First-principles data

Within r2SCAN meta-GGA, YCoHfN3 [Pmmn] is found to have a net moment of 0.00 μB/atom. Within r2SCAN meta-GGA, Os2HfGe [Fm-3m, cubic] is found to have a net moment of 0.00 μB/atom.